Ti4GeC2P (P-6m2), neutral carbon monovacancy (VC), 32-atom cell by PBEsol => N(E) within ~0.4 eV of EF 0.472 states/eV per atom
YIrGe (Pnma), (110) face, 3.6 Å film by r²SCAN => N(E) within ~0.2 eV of EF 0.460 states/eV per atom
Lu2Ge2O7 (C2/m) by PBEsol (remark: without LO-TO splitting) => ω_max(Γ) 953 cm^-1
YAgOSe (R-3m), (11-20) face, 5.9 Å film by r²SCAN (remark: doubtful: the cells may differ in a second way, such as a distortion that only some of them made, so their differences needn't come from the stated change) => specific surface energy 0.71 J/m²
In2AlN2P (Pm), silicon at the phosphorus position (SiP) (next to 4 In), 1 in 4 by r2SCAN+SOC => N(E) within ~0.4 eV of EF 0.076 states/eV per atom
CaIn2Ir4Ge4 (I-42m) by PBEsol (remark: without LO-TO splitting) => ω_max(Γ) 306 cm^-1
Hf4GeC2P (P-6m2), (11-20) surface, 8.3 Å film by rev-vdW-DF2 => N(E) within ~0.2 eV of EF 0.377 states/eV per atom
BiAs3 (R-3m), (0001) surface, 11.0 Å film by PBEsol => ⟨dNN⟩ 2.596 Å, distance between the top and bottom atomic planes of the slab 8.785 Å, shortest nearest-neighbor distance 2.517 Å
GaAl3N2P2 (Cm), (010) face, 5.2 Å film by HSE06 => calculated E_gap 2.30 eV
SrCa2O3 (P-3m1), (10-10) face, 6.0 Å film by r²SCAN => ionization potential 2.00 eV
Ti3Nb3Ge2Si (P-62m), (10-10) face, 11.8 Å film by PBEsol => specific surface energy 2.44 J/m²
RbGeSbBr6 (P312), neutral interstitial lithium atom (Li_i), 27-atom cell by HSE06 (remark: doubtful: the cell's symmetry or starting geometry may have kept it from a lower structure) => maximum host-atom displacement 0.453 Å
scandium niobate (C2/c), (010) face, 5.2 Å film by PBEsol (remark: doubtful: the cells may differ in a second way, such as a distortion that only some of them made, so their differences needn't come from the stated change) => ionization potential 6.61 eV
Cs4CaF5 (I4/m), neutral interstitial calcium (Ca_i), 30-atom cell, from the pure elements by HSE06 (remark: doubtful: it includes the strain energy of another functional's geometry) => energy of formation 2.48 eV
Ti5Ru6Zn (Immm), neutral zinc antisite on the ruthenium site (ZnRu) (next to 6 Ru, 6 Ti and 2 Zn), 24-atom cell, from the pure elements by r²SCAN => energy of formation 0.86 eV
HfTaNbC3 (P3m1), B substituting for C (site 5 of 6), 1 in 24 by OFR2 (remark: doubtful: it includes the strain energy of another functional's geometry) => ΔE_sub 0.49 eV